{"compound": "CdIn4P4S", "space_group": "R3m", "method": "r2SCAN+rVV10", "highest phonon frequency ω_max [cm^-1]": 346, "frequency of the highest longitudinal optical (LO) mode at the Γ point [cm^-1]": 345, "phonon band center [cm^-1]": 200, "ΘD from the first moment of the phonon DOS [K]": 383, "largest gap in the phonon spectrum [cm^-1]": 36, "zero-point vibrational energy (ZPVE) [meV atom⁻¹]": 37.1}
{"compound": "barium cuprate", "space_group": "Cmcm", "method": "r2SCAN", "highest phonon frequency ω_max [cm^-1]": 548, "frequency of the highest longitudinal optical (LO) mode at the Γ point [cm^-1]": 537, "phonon band center [cm^-1]": 252, "ΘD from the first moment of the phonon DOS [K]": 484, "largest gap in the phonon spectrum [cm^-1]": 0, "zero-point vibrational energy (ZPVE) [meV atom⁻¹]": 46.9}
{"compound": "Ba2BiInSe5", "space_group": "Cmc21", "method": "r2SCAN+rVV10", "highest phonon frequency ω_max [cm^-1]": 238, "frequency of the highest longitudinal optical (LO) mode at the Γ point [cm^-1]": 238, "phonon band center [cm^-1]": 110, "ΘD from the first moment of the phonon DOS [K]": 211, "largest gap in the phonon spectrum [cm^-1]": 12, "zero-point vibrational energy (ZPVE) [meV atom⁻¹]": 20.4}
{"compound": "ordered YInSe0.5S1.5", "space_group": "P3m1", "method": "r2SCAN+rVV10", "highest phonon frequency ω_max [cm^-1]": 305, "frequency of the highest longitudinal optical (LO) mode at the Γ point [cm^-1]": 305, "phonon band center [cm^-1]": 142, "ΘD from the first moment of the phonon DOS [K]": 273, "largest gap in the phonon spectrum [cm^-1]": 0, "zero-point vibrational energy (ZPVE) [meV atom⁻¹]": 26.5}
{"compound": "strontium metaborate", "space_group": "P21/c", "method": "r2SCAN", "highest phonon frequency ω_max [cm^-1]": 1221, "frequency of the highest longitudinal optical (LO) mode at the Γ point [cm^-1]": 1221, "phonon band center [cm^-1]": 584, "ΘD from the first moment of the phonon DOS [K]": 1121, "largest gap in the phonon spectrum [cm^-1]": 0, "zero-point vibrational energy (ZPVE) [meV atom⁻¹]": 108.6}
{"compound": "KMoO2(AsO4)", "space_group": "Pnma", "method": "r2SCAN", "highest phonon frequency ω_max [cm^-1]": 1012, "frequency of the highest longitudinal optical (LO) mode at the Γ point [cm^-1]": 1012, "phonon band center [cm^-1]": 385, "ΘD from the first moment of the phonon DOS [K]": 739, "largest gap in the phonon spectrum [cm^-1]": 219, "zero-point vibrational energy (ZPVE) [meV atom⁻¹]": 71.7}
{"compound": "Co3InSnS2", "space_group": "R-3m", "method": "r2SCAN", "remark": "may be too low, without LO-TO splitting", "highest phonon frequency ω_max [cm^-1]": 427}
{"compound": "Y3(SeO3)4F", "space_group": "P63", "method": "r2SCAN", "highest phonon frequency ω_max [cm^-1]": 893, "frequency of the highest longitudinal optical (LO) mode at the Γ point [cm^-1]": 893, "phonon band center [cm^-1]": 349, "ΘD from the first moment of the phonon DOS [K]": 670, "largest gap in the phonon spectrum [cm^-1]": 151, "zero-point vibrational energy (ZPVE) [meV atom⁻¹]": 65.0}
{"compound": "B1 aluminium nitride", "expt.": "AlN (wurtzite, P63mc): zone-centre LO phonon = 895 cm⁻¹ (298 K, E1, Raman scattering), Debye temperature = 962 K (for T < 300 K)", "method": "r2SCAN", "highest phonon frequency ω_max [cm^-1]": 905, "frequency of the highest longitudinal optical (LO) mode at the Γ point [cm^-1]": 905, "phonon band center [cm^-1]": 500, "ΘD from the first moment of the phonon DOS [K]": 960, "largest gap in the phonon spectrum [cm^-1]": 0, "zero-point vibrational energy (ZPVE) [meV atom⁻¹]": 93.0}
{"compound": "strontium thioaluminate", "space_group": "Cccm", "method": "r2SCAN", "highest phonon frequency ω_max [cm^-1]": 527, "phonon band center [cm^-1]": 252, "ΘD from the first moment of the phonon DOS [K]": 482, "largest gap in the phonon spectrum [cm^-1]": 20, "zero-point vibrational energy (ZPVE) [meV atom⁻¹]": 46.8, "specific isochoric heat capacity cv at T = 298 K [J/g·K]": 0.559}
{"compound": "Sr2Zn2As3", "space_group": "C2/m", "method": "r2SCAN", "highest phonon frequency ω_max [cm^-1]": 241, "phonon band center [cm^-1]": 132, "ΘD from the first moment of the phonon DOS [K]": 254, "largest gap in the phonon spectrum [cm^-1]": 12, "zero-point vibrational energy (ZPVE) [meV atom⁻¹]": 24.6, "specific isochoric heat capacity cv at T = 298 K [J/g·K]": 0.317}
{"compound": "ZnInAlSe4", "space_group": "I-4", "method": "r2SCAN+rVV10", "highest phonon frequency ω_max [cm^-1]": 384, "frequency of the highest longitudinal optical (LO) mode at the Γ point [cm^-1]": 384, "phonon band center [cm^-1]": 169, "ΘD from the first moment of the phonon DOS [K]": 325, "largest gap in the phonon spectrum [cm^-1]": 74, "zero-point vibrational energy (ZPVE) [meV atom⁻¹]": 31.5}
{"compound": "KZnB3O6", "space_group": "P-1", "method": "r2SCAN", "highest phonon frequency ω_max [cm^-1]": 1530, "frequency of the highest longitudinal optical (LO) mode at the Γ point [cm^-1]": 1530, "phonon band center [cm^-1]": 571, "ΘD from the first moment of the phonon DOS [K]": 1096, "largest gap in the phonon spectrum [cm^-1]": 82, "zero-point vibrational energy (ZPVE) [meV atom⁻¹]": 106.2}
{"compound": "FeVF6", "space_group": "R-3", "method": "r2SCAN+U", "highest phonon frequency ω_max [cm^-1]": 631, "frequency of the highest longitudinal optical (LO) mode at the Γ point [cm^-1]": 622, "phonon band center [cm^-1]": 297, "ΘD from the first moment of the phonon DOS [K]": 569, "largest gap in the phonon spectrum [cm^-1]": 35, "zero-point vibrational energy (ZPVE) [meV atom⁻¹]": 55.2}
{"compound": "MgScMoO4", "space_group": "Imma", "method": "r2SCAN+U", "highest phonon frequency ω_max [cm^-1]": 683, "frequency of the highest longitudinal optical (LO) mode at the Γ point [cm^-1]": 683, "phonon band center [cm^-1]": 374, "ΘD from the first moment of the phonon DOS [K]": 718, "largest gap in the phonon spectrum [cm^-1]": 28, "zero-point vibrational energy (ZPVE) [meV atom⁻¹]": 69.6}
{"compound": "Co2(SeO3)F2", "space_group": "Pnma", "method": "r2SCAN+U", "highest phonon frequency ω_max [cm^-1]": 832, "phonon band center [cm^-1]": 323, "ΘD from the first moment of the phonon DOS [K]": 619, "largest gap in the phonon spectrum [cm^-1]": 89, "zero-point vibrational energy (ZPVE) [meV atom⁻¹]": 60.0, "specific isochoric heat capacity cv at T = 298 K [J/g·K]": 0.564}